{"formula": "Pt2Cd3", "sg": "P-3m1, trigonal", "xc": "MS-B86bl", "density of states within about 0.2 eV of the Fermi level [states/eV per atom]": 0.382}
{"formula": "LaAuInGa2", "sg": "Imm2, orthorhombic", "xc": "PBEsol+D3", "density of states within about 0.2 eV of the Fermi level [states/eV per atom]": 0.269}
{"formula": "B19 WIr", "xc": "r2SCAN", "density of states within about 0.2 eV of the Fermi level [states/eV per atom]": 0.591, "mean Fermi velocity [10⁵ m/s]": 6.040}
{"formula": "HfPdAgAl", "sg": "F-43m, cubic", "case": "P = 5 GPa", "xc": "GAM", "density of states within about 0.2 eV of the Fermi level [states/eV per atom]": 0.356, "mean Fermi velocity [10⁵ m/s]": 4.762}
{"formula": "FeS (ferrous sulfide)", "sg": "P6_3/mmc, hexagonal", "xc": "PBEsol", "density of states within about 0.2 eV of the Fermi level [states/eV per atom]": 1.047}
{"formula": "NiAs-type IrSb", "xc": "LDA", "density of states within about 0.2 eV of the Fermi level [states/eV per atom]": 0.465, "mean Fermi velocity [10⁵ m/s]": 7.849}
{"formula": "V3S2", "sg": "I4/mmm", "xc": "rev-vdW-DF2", "density of states within about 0.2 eV of the Fermi level [states/eV per atom]": 0.668}
{"formula": "HfIr", "sg": "P4/mmm", "xc": "SCAN", "density of states within about 0.2 eV of the Fermi level [states/eV per atom]": 0.630, "mean Fermi velocity [10⁵ m/s]": 5.693}
{"formula": "Ba2AgCuAl6", "sg": "R-3m, rhombohedral", "xc": "r²SCAN+rVV10+SOC", "density of states within about 0.2 eV of the Fermi level [states/eV per atom]": 0.320}
{"formula": "Zr2TiGa", "sg": "P4/mmm, tetragonal", "case": "keeping the Zr2TiSn lattice", "xc": "HSE06", "density of states within about 0.2 eV of the Fermi level [states/eV per atom]": 0.772}
{"formula": "VPtGe", "sg": "P21/m", "case": "+4.5% biaxial strain in the (100) plane, other dimensions held", "xc": "rVV10", "density of states within about 0.2 eV of the Fermi level [states/eV per atom]": 0.665}
{"formula": "Sc3Se2Te2", "sg": "C2/m", "xc": "PBEsol", "density of states within about 0.2 eV of the Fermi level [states/eV per atom]": 0.380, "shear modulus (Hill average) [GPa]": 33.65, "Young's modulus (Hill average) [GPa]": 82.43, "Poisson's ratio (Hill average)": 0.225, "longitudinal speed of sound in a polycrystal [km/s]": 4.248, "transverse speed of sound in a polycrystal [km/s]": 2.531}
{"formula": "Ti6GaSb", "sg": "Pm-3, cubic", "xc": "LDA", "density of states within about 0.2 eV of the Fermi level [states/eV per atom]": 1.440}
{"formula": "MgAgPtZn", "sg": "F-43m", "xc": "r2SCAN", "density of states within about 0.2 eV of the Fermi level [states/eV per atom]": 0.296, "mean Fermi velocity [10⁵ m/s]": 11.19, "Drude plasma energy (mean over directions) [eV]": 8.076, "resistivity times mean free path, ρλ (mean over directions) [10⁻¹⁶ Ω m²]": 8.807}
{"formula": "BaRu2O6", "sg": "P-31m, trigonal", "case": "keeping the CaRu2O6 lattice", "xc": "BLYP", "density of states within about 0.2 eV of the Fermi level [states/eV per atom]": 0.548}
{"formula": "Ag2CdVS2Te2", "sg": "Fmm2, orthorhombic", "xc": "r2SCAN", "density of states within about 0.2 eV of the Fermi level [states/eV per atom]": 0.221, "spin polarisation near the Fermi level [%]": 52.32, "largest spin moment on one atom [μB]": 1.270}
{"formula": "ScZrTi2P2", "sg": "I4mm, tetragonal", "xc": "LDA", "density of states within about 0.2 eV of the Fermi level [states/eV per atom]": 0.756}
{"formula": "Ni2Al", "sg": "Cmc21", "xc": "r2SCAN", "density of states within about 0.2 eV of the Fermi level [states/eV per atom]": 0.718}
{"formula": "TaNb2N3", "sg": "Amm2, orthorhombic", "xc": "r2SCAN", "density of states within about 0.2 eV of the Fermi level [states/eV per atom]": 0.059}
{"formula": "PtRhB2", "sg": "I-4m2, tetragonal", "case": "P = 4.5 GPa", "xc": "r²SCAN+SOC", "density of states within about 0.2 eV of the Fermi level [states/eV per atom]": 0.459, "mean Fermi velocity [10⁵ m/s]": 4.844}
{"formula": "Y2LiSi2", "sg": "P4/mbm, tetragonal", "xc": "PBEsol", "density of states within about 0.2 eV of the Fermi level [states/eV per atom]": 0.563}
{"formula": "TaZrCN", "sg": "R3m, rhombohedral", "xc": "LDA (VWN)", "density of states within about 0.2 eV of the Fermi level [states/eV per atom]": 0.306, "mean Fermi velocity [10⁵ m/s]": 7.321}
{"formula": "W2NbS3Se3", "sg": "Cm, monoclinic", "xc": "r²SCAN+D3(BJ)", "density of states within about 0.2 eV of the Fermi level [states/eV per atom]": 0.310}
{"formula": "bcc sodium", "case": "-2.25% isotropic strain within the (111) plane", "xc": "HSE06", "density of states within about 0.2 eV of the Fermi level [states/eV per atom]": 0.399, "mean Fermi velocity [10⁵ m/s]": 12.27}